At the r2SCAN level, La3LuAg4O4 (space group No. 107) (remark: doubtful: the cell and its end members may not have kept one structure) shows a LaAgO–LuAgO mixing energy (P4/nmm endmembers as reference) of 10.75 meV/atom.